{"compound": "hexagonal intermetallic ScCd₂", "space_group": "P6/mmm, #191", "method": "PET-MAD-S 1.6 (machine-learned potential)", "remark": "without LO-TO splitting", "maximum zone-center phonon frequency (no LO-TO splitting) [1/cm]": 162}
{"compound": "rhombohedral PbSi₃Ge₄", "space_group": "R3m, #160", "system": "-0.75% equibiaxial strain in (0001)", "method": "DFT (r2SCAN)", "remark": "without LO-TO splitting", "maximum zone-center phonon frequency (no LO-TO splitting) [1/cm]": 394}
{"compound": "monoclinic Al₃BN₂P₂", "space_group": "Cm, #8", "method": "DFT (r2SCAN)", "remark": "without LO-TO splitting", "maximum zone-center phonon frequency (no LO-TO splitting) [1/cm]": 748}
{"compound": "Mo6B3C", "space_group": "Amm2", "method": "SevenNet-0 (machine-learned potential)", "remark": "without LO-TO splitting", "maximum zone-center phonon frequency (no LO-TO splitting) [1/cm]": 624}
{"compound": "rhombohedral Ag₃TaS₃Te", "space_group": "R3m, #160", "method": "DFT (r2SCAN)", "remark": "without LO-TO splitting", "maximum zone-center phonon frequency (no LO-TO splitting) [1/cm]": 400}
{"compound": "cubic intermetallic LaNiBi", "space_group": "F4̄3m, #216", "system": "[001]–[110] shear strain: +1.2%", "method": "HISS+SOC", "remark": "without LO-TO splitting", "maximum zone-center phonon frequency (no LO-TO splitting) [1/cm]": 141}
{"compound": "orthorhombic Cu₂HgGeS₂Te₂", "space_group": "Fmm2, #42", "method": "DFT-PBEsol", "remark": "without LO-TO splitting", "maximum zone-center phonon frequency (no LO-TO splitting) [1/cm]": 306}
{"compound": "monoclinic tin germanide SnGe", "space_group": "C2/m, #12", "system": "pressure: 4 GPa", "method": "DFT (r2SCAN)", "remark": "without LO-TO splitting", "maximum zone-center phonon frequency (no LO-TO splitting) [1/cm]": 288}
{"compound": "SnSe2", "space_group": "R-3m", "system": "on the lattice of ZrSe2", "method": "r²SCAN+rVV10", "remark": "without LO-TO splitting", "maximum zone-center phonon frequency (no LO-TO splitting) [1/cm]": 256}
{"compound": "rhombohedral intermetallic CuNiSn₄", "space_group": "R3̄m, #166", "method": "PET-OMat-S (machine-learned potential)", "remark": "without LO-TO splitting", "maximum zone-center phonon frequency (no LO-TO splitting) [1/cm]": 146}
{"compound": "cubic intermetallic MnPd₂In", "space_group": "Fm3̄m, #225", "method": "DFT (r2SCAN)", "remark": "without LO-TO splitting", "maximum zone-center phonon frequency (no LO-TO splitting) [1/cm]": 183}
{"compound": "AlP", "space_group": "P42/mnm", "method": "DFT (LDA)", "remark": "without LO-TO splitting", "maximum zone-center phonon frequency (no LO-TO splitting) [1/cm]": 469}
{"compound": "Cd5S4Te", "space_group": "R3m", "method": "DFT (r2SCAN)", "remark": "without LO-TO splitting", "maximum zone-center phonon frequency (no LO-TO splitting) [1/cm]": 292}
{"compound": "cubic intermetallic ZrAuAl", "space_group": "F4̄3m, #216", "method": "PBEsol0", "remark": "without LO-TO splitting", "maximum zone-center phonon frequency (no LO-TO splitting) [1/cm]": 270}
{"compound": "rhombohedral LiMgSeI", "space_group": "R3m, #160", "method": "PET-OMat-S (machine-learned potential)", "remark": "without LO-TO splitting", "maximum zone-center phonon frequency (no LO-TO splitting) [1/cm]": 362}
{"compound": "monoclinic Hg₂Br₃I", "space_group": "Cm, #8", "system": "pressure: 0.5 GPa", "method": "HSE06+D3", "remark": "without LO-TO splitting", "maximum zone-center phonon frequency (no LO-TO splitting) [1/cm]": 248}
{"compound": "rhombohedral dimolybdenum nitride (Mo₂N)", "space_group": "R3̄m, #166", "system": "pressure: 4 GPa", "method": "HISS", "remark": "without LO-TO splitting", "maximum zone-center phonon frequency (no LO-TO splitting) [1/cm]": 699}
{"compound": "monoclinic Na₂LaScSeS₃", "space_group": "Pm, #6", "system": "-1% equibiaxial strain in (010)", "method": "DFT (r2SCAN)", "remark": "without LO-TO splitting", "maximum zone-center phonon frequency (no LO-TO splitting) [1/cm]": 285}
{"compound": "Ca3Fe2PbO9", "space_group": "P-3m1", "system": "on the lattice of Ba3Fe2PbO9", "method": "PET-OMat-S (machine-learned potential)", "remark": "without LO-TO splitting", "maximum zone-center phonon frequency (no LO-TO splitting) [1/cm]": 593}
{"compound": "rhombohedral Sn₂AsTe", "space_group": "R3̄m, #166", "method": "MACE-MPA-0 (machine-learned potential)", "remark": "without LO-TO splitting", "maximum zone-center phonon frequency (no LO-TO splitting) [1/cm]": 127}
{"compound": "tetragonal gold titanium arsenide AuTi₂As₃", "space_group": "P4̄m2, #115", "method": "DFT (r2SCAN)", "remark": "without LO-TO splitting", "maximum zone-center phonon frequency (no LO-TO splitting) [1/cm]": 250}
{"compound": "cubic intermetallic MnPd₂Pb", "space_group": "Fm3̄m, #225", "method": "hybrid DFT (HSE06)", "remark": "without LO-TO splitting", "maximum zone-center phonon frequency (no LO-TO splitting) [1/cm]": 158}
{"compound": "trigonal HgCd₅S₃Se₃", "space_group": "P3m1, #156", "method": "DFT-PBEsol", "remark": "without LO-TO splitting", "maximum zone-center phonon frequency (no LO-TO splitting) [1/cm]": 284}
{"compound": "tetragonal titanium arsenide Ti₂As", "space_group": "P4/nmm, #129", "method": "DFT (r2SCAN)", "remark": "without LO-TO splitting", "maximum zone-center phonon frequency (no LO-TO splitting) [1/cm]": 390}
{"compound": "tetragonal vanadium tungsten carbide V₄WC₄", "space_group": "I4/m, #87", "method": "GFN1-xTB (tight binding)", "remark": "without LO-TO splitting", "maximum zone-center phonon frequency (no LO-TO splitting) [1/cm]": 689}
{"compound": "monoclinic intermetallic W₅Nb₃", "space_group": "Pm, #6", "method": "MACE-MPA-0 (machine-learned potential)", "remark": "without LO-TO splitting", "maximum zone-center phonon frequency (no LO-TO splitting) [1/cm]": 204}
{"compound": "orthorhombic Al₂PSbO₈", "space_group": "Cmmm, #65", "method": "hybrid DFT (HSE06)", "remark": "without LO-TO splitting", "maximum zone-center phonon frequency (no LO-TO splitting) [1/cm]": 910}
{"compound": "orthorhombic Ca₄SeTe₃", "space_group": "Cmmm, #65", "system": "uniaxial [010] strain of +3%, laterally clamped", "method": "DFT (r2SCAN)", "remark": "without LO-TO splitting", "maximum zone-center phonon frequency (no LO-TO splitting) [1/cm]": 235}
{"compound": "tetragonal Cu₂GaBS₄", "space_group": "I4̄, #82", "system": "uniaxial [100] strain of +4.5%, laterally clamped", "method": "DFT-PBEsol", "remark": "without LO-TO splitting", "maximum zone-center phonon frequency (no LO-TO splitting) [1/cm]": 581}
{"compound": "GdSnN", "space_group": "P4/nmm", "method": "DFT (r2SCAN)", "remark": "without LO-TO splitting", "maximum zone-center phonon frequency (no LO-TO splitting) [1/cm]": 525}
{"compound": "monoclinic hafnium niobium molybdenum carbide Hf₄NbMoC₆", "space_group": "C2/m, #12", "method": "PET-OMat-S (machine-learned potential)", "remark": "without LO-TO splitting", "maximum zone-center phonon frequency (no LO-TO splitting) [1/cm]": 686}
{"compound": "monoclinic rubidium strontium cadmium oxide Rb₂SrCd₂O₄", "space_group": "C2/m, #12", "system": "fixed Rb₂BaCd₂O₄ cell", "method": "DFT (r2SCAN)", "remark": "without LO-TO splitting", "maximum zone-center phonon frequency (no LO-TO splitting) [1/cm]": 458}